DFT results

| formula | space group | system | theory | remark | result | experimental value |
|---|---|---|---|---|---|---|
| tetragonal zinc cobalt boride (ZnCoB) | #129 | - | SCAN | - | calculated VBM–CBM gap 0.00 eV | - |
| orthorhombic SiC | #44 | at 5 GPa | DFT (PBEsol) | - | softest optical mode frequency at q = 0 (negative if unstable) 235.6 cm⁻¹; κ_l,avg (300 K) 223.2 W m-1 K-1; direction-averaged lattice contribution to the thermal conductivity at room temperature with every element isotopically pure 242.7 W m-1 K-1 | SiC (6H, P63mc): thermal conductivity 4.9 W/(cm K) (293 K, doping 1e17 cm-3) |
| monoclinic In4SeS3 | #8 | +1% biaxial strain in the (100) plane | r2SCAN+D3(BJ) | - | calculated minimum direct band gap 0.893 eV | - |
| Ba2SrLa3N3O3 | Cm | - | vdW-DF2 | - | BaLaNO–SrLaNO mixing energy (R3m endmembers as reference) 5.805 meV per atom | - |
| alpha-NaFeO2-type SrHfN2 | #166 | -1% biaxial strain in the (0001) plane | DFT (PBEsol) | - | calculated minimum direct band gap 0.770 eV | - |
| trigonal Zr3S2Se4 | #164 | - | r2SCAN+D3(BJ) | - | calculated VBM–CBM gap 0.59 eV | - |
| tetragonal CaWO4 | - | +1.5% uniaxial strain along [001] | HSE06 hybrid DFT | - | cell parameter a 5.246 Å; length of lattice vector c 11.57 Å; crystal density 6.005 g/cm3; nearest-neighbor distance averaged over all atoms 1.897 Å; minimum distance from O to its nearest neighbors 1.780 Å; longest O bond length in the first coordination shell 1.780 Å | unstrained CaWO4 (I41/a): density 6.06 g/cm³ (phosphor); unstrained CaWO4 (scheelite, I41/a): a = 5.243, c = 11.376 Å (single crystal, single-crystal X-ray diffraction) |
| cubic V6NiPt intermetallic | #200 | on the lattice of Ta6NiPt | r2SCAN meta-GGA | without LO-TO splitting | highest-frequency Γ mode without LO–TO splitting 177 cm⁻¹ | - |